Computed values

copper interstitial near the heterointerface of an amorphous Al$_2$O$_3$ film on amorphous InGa$_3$Zn$_2$O$_8$, on the a-InGa$_3$Zn$_2$O$_8$ side, 1.0 Å from interface 2, bonds to O: 4 at charge +3, 2 at charge +1 / HISS (remark: one site in one model; shallow levels aren't counted; includes a wider rearrangement of the stack; the defect moves or rebonds away from this site) / most stable defect charge state with the Fermi energy at the amorphous InGa$_3$Zn$_2$O$_8$ valence-band edge 3 e / stable defect charge for the Fermi level at the bottom of the conduction band of amorphous InGa$_3$Zn$_2$O$_8$ 1 e